First-principles data

reaction Ru(acac)3(g) + 15/2 H2(g) → Ru(s) + 6 CO(g) + 9 CH4(g), acac: acetylacetonate by rev-vdW-DF2 (remark: this method missed its lab check, putting depositions too far uphill) => electronic energy change of the reaction, ΔE -0.55 eV, reaction Gibbs energy at 200 °C with all gaseous species at partial pressures of 1 bar -5.58 eV, reaction Gibbs energy at 300 °C with all gaseous species at partial pressures of 1 bar -6.70 eV, reaction Gibbs energy at 400 °C with all gaseous species at partial pressures of 1 bar -7.78 eV
a-InGaZnO4 cooled at a rate of 3 × 10¹² K/s, O atom (neighbours Zn at 1.99 Å (which has 4 O), Zn at 2.00 Å (4 O), Ga at 2.06 Å (5 O), In at 2.25 Å (5 O); 2.3 Å from the defect) at an O vacancy (charge +2; the missing O was bonded to 1 In, 1 Ga and 2 Zn; nearest metals Zn at 1.8 Å, Zn at 1.8 Å, Ga at 2.7 Å, In at 3.0 Å and Zn at 3.0 Å) by HSE06 on r2SCAN geometries (remark: such values missed their lab check; a learned potential made the glass; includes a lasting rearrangement of the glass; the sign means little, as η is near 1) => C_Q(¹⁷O) 2.88 MHz, quadrupolar asymmetry 0.92
free pair of neutral phosphorus and chromium atoms, most stable electronic state found, E = 0 for the dissociated atoms by scalar-relativistic r2SCAN (remark: not checked against measurements) => interatomic potential at 1.8 Å -1.086 eV, interatomic potential at 2 Å -2.113 eV
amorphous Al2O3 with a surface OH density of 7.2 nm⁻², surface O atom (bonded to Mo of the adsorbate; 2.0 Å above the adsorbate-free surface's top heavy atom) beside reacted MoF6 (split into F5MoO (with O from the slab, with no bond to the surface) and F (on Al)), adsorbate coverage of 0.90 per nm² by HSE06 ΔSCF on r2SCAN+rVV10 geometries (remark: its lab check passed, but had no case like this; one small patch, and a learned potential made the glass; the surface is metastable, as it has a lower form; includes a rearrangement of the slab; other products may be lower; less sure, as electrons probably drifted into a level that the hole pulls down) => O 1s binding energy (referenced to the vacuum level of the adsorbate-free surface, calibrated to one measured line) 537.63 eV, O 1s core-level shift with respect to the substrate line 1.64 eV
BeSe (beryllium selenide) in F-43m, glide on (110) with slip vector 1/2[1-10] by LDA on r2SCAN geometries (remark: not checked against measurements; the true top may lie between two points) => γ_usf, relaxed parallel as well as perpendicular to the slip plane 1395 mJ/m²
NiCl2(10-14), reaction Ni* + CO(g) → Ni(CO)* at a top Ni atom (originally bonded to 5 Cl), 1.44 nm² cell by ωB97M-V//r2SCAN+rVV10 (remark: not checked against measurements) => reaction energy of ligand uptake -0.44 eV
thermally driven atomic layer deposition of RhSi on RhSi(011) (MnP prototype, b < a < c, Si termination) with the Rh(CH2CHCH2)(CO)2 half-cycle followed by the SiH3N(CH3)2 half-cycle, doses: 10 Pa for 2 s then 100 Pa for 10 s, with 5 s purges by a mean-field microkinetic model on RPBE//rev-vdW-DF2 (worse than guessing on published processes) (remark: this model missed its lab check; growth from the precursor alone may be false; the model has no sink for the precursor's carbon, so any that stays limits growth; self-limited growth) => net Rh GPC at 200 °C 3.6 atoms/nm², net Si GPC at 200 °C 4.8 atoms/nm²
free pair of neutral rubidium and rhenium atoms, most stable electronic state found, E = 0 for the dissociated atoms by scalar-relativistic CCSD(T) (remark: not checked against measurements; lacks spin-orbit coupling, which matters here; less sure, as one determinant describes the pair poorly) => interatomic potential at 2 Å 4.436 eV, interatomic potential at 2.6 Å 0.806 eV, interatomic potential at 2.8 Å 0.469 eV, interatomic potential at 3 Å 0.317 eV
OH-terminated amorphous SiO2 (4.1 OH nm⁻²), reaction O-H* + Hf(MeCp)2Me(OMe) → O-Hf(MeCp)2Me* + MeOH (Hf(MeCp)2Me(OMe) = methoxo(methyl)bis(methylcyclopentadienyl)hafnium) at a full inhibitor layer of (dimethylamino)trimethylsilane (bound by SiMe3(NMe2) + H* → SiC3H9* + C2H7N; 2.8 per nm²), 1.45 nm² supercell by ωB97M-V//r2SCAN+rVV10 (remark: not checked against measurements; one patch of a glass that a learned potential made; the slab has a lower form) => ΔE_r for non-interacting reactants going to non-interacting products 1.21 eV
Os (osmium) in P6_3/mmc, Sn_Os at the (0001) I2 stacking fault by PBEsol on r2SCAN geometries (remark: not checked against measurements; the reference site may not be converged) => E_seg at the site nearest the fault plane, negative for binding -0.940 eV
Al (aluminum) in Fm-3m, substitutional-interstitial Mg-O pair (Mg on the Al site), 3.34 Å pair in a 108-site cell, 2 host atoms common to both first shells, O–Al coordination number 4 by r2SCAN => relaxation volume change ΔV_rel on pairing 0.3 Å³, largest displacement among the host lattice atoms 0.15 Å, Bader charge on Mg 1.49 e, nearest Mg–Al separation 2.84 Å, Mg off-site displacement 0.03 Å, Bader charge on O -1.86 e
wurtzite gallium nitride, gold interstitial defect by r2SCAN (remark: a lower state may be missing; the spin is unsure) => number of unpaired electrons per defect of charge +1 0.0, number of unpaired electrons per defect of charge 0 1, local magnetic moment on the Au atom in charge state 0, within its PAW sphere 0.00 μ_B